DFT results

Crystal; Symmetry; Case; Theory; Remark; Density of states N(E) averaged over approximately EF ± 0.4 eV [states/eV per atom]
tetragonal AuAgIn4; P4/mmm, No. 123; Cd at the Ag position, on 1 of 4 sublattice sites; r2SCAN+SOC; doubtful; 0.319